Computed values

Task: estimate the r2SCAN+rVV10 result for a 3-atom Ir cluster on α-cristobalite SiO2(101) with 4.9 NH2 per nm² (lowest flat-lying form) (remark: may include a change of the surface itself; the surface is metastable, as it has a lower form).
Answer: d_min(Ir-Ir) in the cluster 2.40 Å, shortest adsorbate–N(surface) distance 2.06 Å, net atomic charge summed over the cluster, Bader method -0.38 e, ms of the cluster (Hirshfeld, net) 3.0 Bohr magnetons and E_adh, frozen free-cluster reference (positive = bound) 3.83 eV